First-principles data

Compound & Theory & Remark & Kubo-Greenwood resistivity at 300 K [uOhm cm] \\
\hline
a-W$_{57}$B$_{31}$Nb$_{12}$ & DFT-r2SCAN & a learned potential made the glass & 171 \\